First-principles data

1. CoAgAl2 in P4/mmm, Ge substituting for Al, under -2.4% of biaxial strain in the (001) plane (on the ordered crystal's own axes), 6.25% Ge: DFT-PBEsol density of states within about 0.4 eV of the Fermi level 0.402 states/eV per atom, spin polarisation near the Fermi level 6.35 %, net spin moment of the cell 3.894 μB, largest spin moment on one atom 0.485 μB
2. HfTiSe4 in P-3m1: DFT (LDA) density of states within about 0.4 eV of the Fermi level 0.255 states/eV per atom
3. ordered Zr0.2Ti0.8N in R-3m, neutral Zr monovacancy (V_Zr), supercell of 40 atoms: r²SCAN+D3(BJ)-ATM density of states within about 0.4 eV of the Fermi level 0.369 states/eV per atom
4. CMoTi in I-4m2, N at the C position (N_C) (next to 2 Mo and 4 Ti), 25% N doping: SCAN density of states within about 0.4 eV of the Fermi level 0.626 states/eV per atom
5. cubic PdS2: RPBE density of states within about 0.4 eV of the Fermi level 0.585 states/eV per atom
6. S3TaTeW in P3m1, Sb at the Ta position (Sb_Ta), substituted fraction x = 1/4: rev-vdW-DF2 density of states within about 0.4 eV of the Fermi level 0.300 states/eV per atom
7. CdI2-type Br2Fe: DFT (LDA) density of states within about 0.4 eV of the Fermi level 0.944 states/eV per atom, spin polarisation near the Fermi level -97.94 %, largest spin moment on one atom 3.340 μB; vs experimental value: ordered moment = 4.4 μB (hexagonal, for Fe, neutron diffraction)
8. N3NbTa2 in P-6, neutral Ta monovacancy (V_Ta) (6-fold site), supercell of 36 atoms: DFT-PBE density of states within about 0.4 eV of the Fermi level 0.198 states/eV per atom
9. TaNbCN in Pm, Bi substituting for Nb (site 3 of 3), 1 in 6: DFT-PBEsol density of states within about 0.4 eV of the Fermi level 0.348 states/eV per atom
10. AlAs2Sc in R-3m, Sn at the Al position (Sn_Al), substituted fraction x = 1/7: vdW-DF density of states within about 0.4 eV of the Fermi level 0.255 states/eV per atom
11. Al2B9GeSb12 in Cm, far configuration: DFT-PBE density of states within about 0.4 eV of the Fermi level 0.169 states/eV per atom
12. Ag in C2/m: SCC-DFTB (tight binding) density of states within about 0.4 eV of the Fermi level 0.339 states/eV per atom
13. HfO8Ta2Zr in I-4: DFT-PBEsol (remark: doubtful) density of states within about 0.4 eV of the Fermi level 0.609 states/eV per atom
14. Hf3P2 in Pnma, W at the Hf position (W_Hf) (site 1 of 3), substituted fraction x = 1/24: DFT-PBE density of states within about 0.4 eV of the Fermi level 0.455 states/eV per atom
15. AuGe2SbTe5 in P3m1: rev-vdW-DF2 density of states within about 0.4 eV of the Fermi level 0.508 states/eV per atom
16. Ge7Pb in Pmm2, As at the Ge position (As_Ge) (site 4 of 5), substituted fraction x = 1/28: DFT-r2SCAN density of states within about 0.4 eV of the Fermi level 0.126 states/eV per atom
17. C2NbSi in P3m1, vanadium at the Nb position (site 2 of 3), substituted fraction x = 1/9: DFT-PBE density of states within about 0.4 eV of the Fermi level 0.371 states/eV per atom
18. Al2NbRu4Ti in R-3m, Zn at the Al position (Zn_Al), 12.5% Zn doping: DFT (LDA) (remark: doubtful) density of states within about 0.4 eV of the Fermi level 0.516 states/eV per atom
19. Sn3CSi8 in C222: DFT-PBEsol density of states within about 0.4 eV of the Fermi level 0.140 states/eV per atom, energy of mixing from SnSi2 and CSi2 in the I41/amd structure 73.81 meV/atom
20. Ti2TaNbRu4 in P4/mmm, neutral Ru-on-Ti antisite (site 2 of 2), 32-atom cell: DFT-r2SCAN density of states within about 0.4 eV of the Fermi level 0.649 states/eV per atom
21. Mo3Fe3Al2C2 in P-4m2, Cr substituting for Mo (site 2 of 2), 16.7% Cr: DFT-PBE density of states within about 0.4 eV of the Fermi level 0.853 states/eV per atom, spin polarisation near the Fermi level -21.68 %, net spin moment of the cell 10.63 μB, largest spin moment on one atom 1.669 μB
22. FeNi3 in I4/mmm: DFT-r2SCAN density of states within about 0.4 eV of the Fermi level 0.767 states/eV per atom, spin polarisation near the Fermi level -63.64 %, largest spin moment on one atom 3.094 μB; vs experimental value: FeNi3 (phase not stated): ordered moment = 2.91 μB (for Fe)
23. MoNbSe4 in P-6m2, Te at the Se position (Te_Se) (next to 3 Nb), substituted fraction x = 1/16: DFT (LDA) density of states within about 0.4 eV of the Fermi level 0.406 states/eV per atom
24. Sr2ZrRuO6 in I4/m: MS2 density of states within about 0.4 eV of the Fermi level 0.253 states/eV per atom, spin polarisation near the Fermi level -97.73 %, largest spin moment on one atom 1.419 μB